| crystal | symmetry | method | result |
|---|---|---|---|
| Ni$_{15}$Mg$_2$Y$_2$ | R-3m, rhombohedral | DFT-r2SCAN | worst-axis resistivity scaling figure of merit ρ$_0$ × λ 14.8 ×10⁻¹⁶ Ω m²; transport spin polarization P$_t$ 43 % |
| Fe$_3$HfB$_2$ | P6/mmm, hexagonal | DFT-r2SCAN | worst-axis resistivity scaling figure of merit ρ$_0$ × λ 13.2 ×10⁻¹⁶ Ω m²; transport spin polarization P$_t$ 17 % |
| Zn$_7$Au$_2$ | P-3m1, trigonal | DFT-r2SCAN | worst-axis resistivity scaling figure of merit ρ$_0$ × λ 12.1 ×10⁻¹⁶ Ω m² |
| LaSn2Te4 | Cmcm | r²SCAN+rVV10 | worst-axis resistivity scaling figure of merit ρ$_0$ × λ 50.9 ×10⁻¹⁶ Ω m² |
| AuAgLa | Immm, orthorhombic | DFT-r2SCAN | worst-axis resistivity scaling figure of merit ρ$_0$ × λ 19.3 ×10⁻¹⁶ Ω m² |
| MoSi | Pnma | DFT-r2SCAN | worst-axis resistivity scaling figure of merit ρ$_0$ × λ 140 ×10⁻¹⁶ Ω m² |
| ZnPd$_2$Fe | P4/mmm, tetragonal | DFT-r2SCAN | worst-axis resistivity scaling figure of merit ρ$_0$ × λ 10.7 ×10⁻¹⁶ Ω m²; transport spin polarization P$_t$ 52 % |
| PdAg6Zn10 | P-31m | DFT-r2SCAN | worst-axis resistivity scaling figure of merit ρ$_0$ × λ 16.6 ×10⁻¹⁶ Ω m² |
| CaMgPtIn | Cmc21 | DFT-r2SCAN | worst-axis resistivity scaling figure of merit ρ$_0$ × λ 40.2 ×10⁻¹⁶ Ω m² |
| BiSnAg$_2$ | P4/mmm, tetragonal | DFT-r2SCAN | worst-axis resistivity scaling figure of merit ρ$_0$ × λ 14.2 ×10⁻¹⁶ Ω m² |
| V$_4$NbN$_2$ | C2/m, monoclinic | DFT-r2SCAN | worst-axis resistivity scaling figure of merit ρ$_0$ × λ 14.6 ×10⁻¹⁶ Ω m² |
| Au$_2$Pt$_2$La$_5$ | Cmce, orthorhombic | DFT-r2SCAN | worst-axis resistivity scaling figure of merit ρ$_0$ × λ 32.4 ×10⁻¹⁶ Ω m² |